DFT results

[HSE06] half-Heusler lithium zinc arsenide (F-43m): computed band-gap energy = 1.7 eV [experiment: band gap 1.5 eV (direct)]
[PBEsol] beta-Ga2Se3 (Cc), (010) surface, 17.5 Å film: computed band-gap energy = 1.3 eV [experiment: bulk Ga2Se3 (β, Cc): band gap 1.98 eV (300 K, electrical)]